## the reaction CoCp(CO)2(g) + 9/2 chd(g) → Co(s) + 9/2 C6H6(g) + 5/2 C2H4(g) + 2 CO(g) + 2 H2(g), chd: 1,3-cyclohexadiene
optB88-vdW//rev-vdW-DF2 results
remark: this method missed its lab check, putting depositions too far uphill
ΔE_elec of reaction: 0.47 eV
free energy change of the reaction at 200 °C, 1 bar of each gas: -3.69 eV
free energy change of the reaction at 300 °C, 1 bar of each gas: -4.43 eV
free energy change of the reaction at 400 °C, 1 bar of each gas: -5.16 eV

## zincite (ZnO), magnesium-silver pair (Mg_Zn–Ag_Zn), charge +1, spin 1, about C1 symmetry, nucleus: Zn with 4 O at 1.95 to 2.01 Å, 3.41 Å from the atom with the most spin
hybrid DFT (HSE06) results
remark: the isotropic part lacks core polarization
isotropic hyperfine coupling constant of ⁶⁷Zn: -6.03 MHz
⁶⁷Zn anisotropic hyperfine constant b (A∥ = a + 2b): -0.62 MHz